Calculated properties

According to HSE06, AuBa2O2I in C2/m has a calculated Eg (direct) of 3.66 eV.

At the r2SCAN level, LiBa4Cu3O6 in Im-3m shows a ΔEf of -2.0 eV atom⁻¹.

At the HSE06 level, V3Mg4NaO12 in I-42d shows a calculated Eg of 5.0 eV.

At the r2SCAN+rVV10 level, the (001) face of Pb2TlSe6 in I4/mcm shows a WF of 4.4 eV.

According to PBE, a Σ5(310) Ir bicrystal with Be and Zr at the boundary has a grain boundary energy per unit area of -0.532 J/m², an interfacial work of separation of 5.05 J/m², a segregation energy of the most weakly bound solute of -1.18 eV and a GB expansion of 1.27 angstrom.

At the a learned potential, on slabs that it relaxed and DFT didn't level, LiCuO2 in C2/m shows an area-weighted surface energy of the Wulff shape (MLIP-relaxed slabs, no DFT relaxation) of 0.71 J/m², an area fraction of the dominant facet family in the Wulff shape (MLIP-relaxed slabs, no DFT relaxation) of 52 %, an equilibrium crystal shape (ECS) flatness (slabs relaxed by ML potential, not DFT) of 2.22, an elongation of the equilibrium crystal shape from slabs relaxed with a machine-learned potential rather than DFT of 1.88 and a sphericity of the equilibrium crystal shape from slabs relaxed with a machine-learning potential rather than DFT of 0.72.

According to PBEsol, Si: silicon with 4 H added, structure d17113 has an energy relative to the initial configuration of -0.23 eV.

At the PET-MAD, by heating in classical dynamics level, CaBaH4 in Pmc21 (temperature: 800) shows a lowest temperature at which the thermally averaged structure changes symmetry on heating in MD with a foundation-model potential of 75 K.